Computed values

Q: What does HSE give for CoRu5Sn6 (C2/m) (-1.2% biaxial strain in the (001) plane)?
A: The computed band gap is 0.00 eV.

Task: estimate the DFT-LDA result for Co3Cu (No. 187) (+1.6% biaxial strain in the (0001) plane, other dimensions held).
Answer: computed band gap 0.00 eV